1. Zr2TeO6 in P2_1/c, no. 14: r²SCAN+D4 density ρ 5.95 g cm⁻³, E_hull (compound itself excluded from the hull) 36 meV per atom
2. GaGeCN in P3m1, temperature: 300: Boltzmann equation in r²SCAN average lattice thermal conductivity at 300 K (r2SCAN) 179.4 W m-1 K-1, 300 K lattice thermal conductivity (LTC) in the lowest-κ direction from r2SCAN Boltzmann transport calculations 163.11 W m-1 K-1, r2SCAN Boltzmann-transport lattice thermal conductivity anisotropy (highest/lowest direction) at 300 K 1.15, mean relative spectral width of the phonon modes at 300 K from Boltzmann transport theory at the r²SCAN level 0.18 %, proportion of κL due to wave-like phonon tunnelling at 300 K (Boltzmann equation, r2SCAN) 0.02 %
3. Cu3SeS2 in Cmc21: r2SCAN formation energy per atom -0.2 eV/atom
4. zinc-blende MnSe, (110) surface: r2SCAN ionization energy 5.8 eV